Simulation summary

Compound, Case, Method, Remark, Activation barrier from the separately adsorbed reactants [eV]
reaction Ir(EtCp)(cod)* + H* → Ir(cod)* + EtCpH* on Ir(211) precovered with 5.5 H per nm², "1.82 nm² cell, EtCpH: 1-ethylcyclopentadiene, cod: 1,5-cyclooctadiene", RPBE//rev-vdW-DF2, "an adsorbate's ring lies on the surface, and has nearly left its metal; the barrier may be far too high, as the path may not begin at the reactant's lowest pose; the barrier may be too low, as DFT didn't follow the whole path; only an estimate, as no saddle converged", 1.32
reaction ZrCpCl3* + H* → ZrCl3* + CpH* on Si-terminated ZrSi2(021) (axes c < a < b), -, optB88-vdW//rev-vdW-DF2, "the same calculation in rev-vdW-DF2 missed its lab check; the saddle is only one stage's, and another may be higher; DFT didn't follow the whole path", 2.20